{"formula": "CaMgFeH6", "sg": "No. 216", "case": "+1.5% isotropic strain within the (110) plane", "xc": "PBEsol", "energy relative to the unstrained cell [meV/atom]": 1.278, "mean in-plane stress, positive in tension [GPa]": 2.162}
{"formula": "Hf2Au3Ga3", "sg": "No. 38", "case": "uniaxial [001] strain of -2.4%", "xc": "MACE-MPA-0 (machine-learned potential)", "energy relative to the unstrained cell [meV/atom]": 1.554, "uniaxial stress, positive in tension [GPa]": -1.334}
{"formula": "ordered Ge0.8Si0.2", "sg": "No. 74", "case": "-2% isotropic strain within the (010) plane", "xc": "PBE", "energy relative to the unstrained cell [meV/atom]": 9.288, "mean in-plane stress, positive in tension [GPa]": -3.272}
{"formula": "Co3NiGeSi3", "sg": "No. 146", "case": "-1% isotropic strain within the (0001) plane", "xc": "GFN1-xTB (tight binding)", "energy relative to the unstrained cell [meV/atom]": 1.565, "mean in-plane stress, positive in tension [GPa]": -2.187}
{"formula": "TaPbSe2", "sg": "No. 187", "case": "-3% strain along the [11-20] axis, no transverse cell relaxation", "xc": "PET-MAD-S 1.6 (machine-learned potential)", "energy relative to the unstrained cell [meV/atom]": 7.827, "uniaxial stress, positive in tension [GPa]": -3.478}
{"formula": "silicon(IV) oxide", "sg": "No. 9", "case": "uniaxial [010] strain of +1%", "xc": "PET-OMat-S (machine-learned potential)", "energy relative to the unstrained cell [meV/atom]": 0.196, "uniaxial stress, positive in tension [GPa]": 0.413}
{"formula": "Sn2WMoS8", "sg": "Pmm2", "case": "-4.5% biaxial strain in the (100) plane, other dimensions held", "xc": "rev-vdW-DF2", "remark": "doubtful: it includes the strain energy of another functional's geometry", "energy relative to the unstrained cell [meV/atom]": 17.47}
{"formula": "Zn3CdSn2O8", "sg": "No. 6", "case": "uniaxial [001] strain of -3.6%", "xc": "PBEsol", "energy relative to the unstrained cell [meV/atom]": 6.249, "uniaxial stress, positive in tension [GPa]": -4.608}
{"formula": "TiOCl", "sg": "Pmmn", "case": "-1.5% biaxial strain in the (001) plane", "xc": "LDA", "remark": "doubtful", "energy relative to the unstrained cell [meV/atom]": 4.664}
{"formula": "Mg2CdZn3O6", "sg": "No. 47", "case": "-0.8% isotropic strain within the (001) plane", "xc": "PBEsol", "energy relative to the unstrained cell [meV/atom]": 1.381, "mean in-plane stress, positive in tension [GPa]": -2.477}
{"formula": "cubic perovskite caesium calcium chloride", "case": "-1.5% isotropic strain within the (110) plane", "xc": "PBE", "energy relative to the unstrained cell [meV/atom]": 2.131, "mean in-plane stress, positive in tension [GPa]": -0.715}
{"formula": "Ga3Al3N4P2", "sg": "No. 8", "case": "-3.6% isotropic strain within the (001) plane", "xc": "PET-MAD-S 1.6 (machine-learned potential)", "energy relative to the unstrained cell [meV/atom]": 28.14, "mean in-plane stress, positive in tension [GPa]": -9.517}
{"formula": "PdCo", "sg": "No. 164", "case": "-1% isotropic strain within the (0001) plane", "xc": "SevenNet-0 (machine-learned potential)", "remark": "not the ground state", "energy relative to the unstrained cell [meV/atom]": 2.924, "mean in-plane stress, positive in tension [GPa]": -3.566}
{"formula": "stannous sulfide", "case": "nanosheet, biaxially strained in plane by +1.5%", "xc": "r²SCAN", "remark": "doubtful: it relaxed to a cell whose proportions differ from the given one's by over 8%", "energy relative to the unstrained cell [meV/atom]": 2.546, "mean in-plane stress, positive in tension [N/m]": 0.582}
{"formula": "tetragonal tungsten monoboride", "case": "+1.6% isotropic strain within the (001) plane", "xc": "MACE-MPA-0 (machine-learned potential)", "energy relative to the unstrained cell [meV/atom]": 10.98, "mean in-plane stress, positive in tension [GPa]": 10.35}
{"formula": "ordered Sn0.5Ge0.5Se2", "sg": "No. 14", "case": "+1.6% strain along the [010] axis, no transverse cell relaxation", "xc": "LDA", "energy relative to the unstrained cell [meV/atom]": 0.683, "uniaxial stress, positive in tension [GPa]": 0.676}
{"formula": "SnMoS4", "sg": "No. 187", "case": "+4.5% strain along the [0001] axis, no transverse cell relaxation", "xc": "PBE+D3(BJ)", "energy relative to the unstrained cell [meV/atom]": 4.355, "uniaxial stress, positive in tension [GPa]": 1.548}
{"formula": "NZP-type CaTi4P6O24", "case": "uniaxial [0001] strain of +0.75%", "xc": "PET-OMAD-S (machine-learned potential)", "energy relative to the unstrained cell [meV/atom]": 0.247, "uniaxial stress, positive in tension [GPa]": 0.776}
{"formula": "InGaSe2", "case": "sheet, +4% biaxial strain in its plane", "xc": "LDA", "energy relative to the unstrained cell [meV/atom]": 24.83, "mean in-plane stress, positive in tension [N/m]": 2.850}
{"formula": "cubic lanthanum aluminium oxide", "case": "uniaxial [111] strain of +1.6%", "xc": "PBE", "energy relative to the unstrained cell [meV/atom]": 3.025, "uniaxial stress, positive in tension [GPa]": 5.462}
{"formula": "GaAlSb2", "sg": "R3m", "case": "-3% uniaxial strain along [11-20]", "xc": "PBEsol", "energy relative to the unstrained cell [meV/atom]": 6.931, "uniaxial stress, positive in tension [GPa]": -2.562}
{"formula": "alpha-beryllium monoxide", "case": "uniaxial [0001] strain of -3%", "xc": "SevenNet-l3i5 (machine-learned potential)", "energy relative to the unstrained cell [meV/atom]": 8.752, "uniaxial stress, positive in tension [GPa]": -13.31}
{"formula": "Sc2AlGaO6", "sg": "R3", "case": "-1.2% biaxial strain in the (0001) plane", "xc": "SevenNet-l3i5 (machine-learned potential)", "energy relative to the unstrained cell [meV/atom]": 3.841, "mean in-plane stress, positive in tension [GPa]": -4.926}
{"formula": "titanium orthosilicate", "sg": "No. 30", "case": "-2% isotropic strain within the (001) plane", "xc": "SevenNet-l3i5 (machine-learned potential)", "energy relative to the unstrained cell [meV/atom]": 11.03, "mean in-plane stress, positive in tension [GPa]": -9.756}
{"formula": "HfSn3S8", "sg": "R-3m", "case": "+1.5% biaxial strain in the (0001) plane", "xc": "PBEsol", "energy relative to the unstrained cell [meV/atom]": 2.549, "mean in-plane stress, positive in tension [GPa]": 1.311}
{"formula": "FeCoNi2", "sg": "Pmm2", "case": "-3% biaxial strain in the (001) plane, other dimensions held", "xc": "MEAM (force field)", "energy relative to the unstrained cell [meV/atom]": 30.67, "mean in-plane stress, positive in tension [GPa]": -15.71}
{"formula": "Ru2Co2Zn2SiGe", "sg": "No. 115", "case": "strained +4.5% in shear between [100] and [001]", "xc": "PET-OMat-S (machine-learned potential)", "energy relative to the unstrained cell [meV/atom]": 6.257, "shear stress [GPa]": 3.567}
{"formula": "ordered Hf0.75Zr0.25O2", "sg": "No. 38", "case": "+1.5% isotropic strain within the (001) plane", "xc": "SevenNet-0+D3(BJ) (machine-learned potential)", "energy relative to the unstrained cell [meV/atom]": 8.537, "mean in-plane stress, positive in tension [GPa]": 8.108}
{"formula": "InGa3Al2N6", "sg": "P3m1", "case": "-0.75% biaxial strain in the (0001) plane", "xc": "PET-OMAD-S+D3(BJ) (machine-learned potential)", "energy relative to the unstrained cell [meV/atom]": 1.591, "mean in-plane stress, positive in tension [GPa]": -2.996}
{"formula": "ordered Ge0.5Sn0.5O2", "sg": "No. 65", "case": "+3% strain along the [010] axis, no transverse cell relaxation", "xc": "rigid-ion Morse (force field)", "energy relative to the unstrained cell [meV/atom]": 13.16, "uniaxial stress, positive in tension [GPa]": 12.62}
{"formula": "ordered W0.75Mo0.25Se2", "sg": "No. 25", "case": "+1% isotropic strain within the (010) plane", "xc": "GFN1-xTB (tight binding)", "energy relative to the unstrained cell [meV/atom]": 2.285, "mean in-plane stress, positive in tension [GPa]": 1.855}
{"formula": "ordered Ga0.5Al0.5P", "sg": "No. 115", "case": "biaxially strained by +1% in the (001) plane, cell otherwise fixed", "xc": "SevenNet-l3i5 (machine-learned potential)", "energy relative to the unstrained cell [meV/atom]": 2.248, "mean in-plane stress, positive in tension [GPa]": 1.690}